First-principles data

r2SCAN+rVV10 with HSE06 band edges predicts that ScB₁₂(110) (Fm3̄m) on top of BiI₃(011̄2) (R3̄) (remark: this method failed a lab check: a barrier's change between two metals on one substrate) has an electron barrier height of 0.767 eV and a hole barrier height of 1.23 eV.

r2SCAN+rVV10 with HSE06 band edges predicts that IrSi(010) (Pnma) on top of As₂S₃(010) (P2₁/c) (remark: this method failed a lab check: a barrier's change between two metals on one substrate) has an electron barrier height of 1.65 eV and a hole barrier height of 1.05 eV.

r2SCAN+rVV10 gives Ga₂AsP(100) (P4̄m2) [zincblende (110)] deposited on AlF₃(101̄4) (R3̄c) a work of separation of 0.723 J/m^2, a closest atomic contact across the interface of 1.97 angstrom and an interface dipole Δ of -1.62 eV.

G₀W₀@r2SCAN (with r2SCAN's spin-orbit coupling added) predicts that Ba₃Ta₂O₈ (R3̄m) has a minimum vertical band gap from one-shot GW with spin-orbit coupling of 6.80 eV and a calculated Eg,dir − Eg (G0W0+SOC) of 0.08 eV.